First-principles data

r2SCAN on r2SCAN+rVV10 geometries gives the adsorbed product of the step O-H* + Ta(NMe2)5 → O-Ta(NMe2)4* + HNMe2 on HfO2 (amorphous, 6.7 surface OH per nm²) (coverage 0.84 per nm²) (remark: one small patch, and a learned potential made the glass; the product may have lower forms) an adsorbate-induced VL shift vs. the surface before adsorption of -0.53 eV.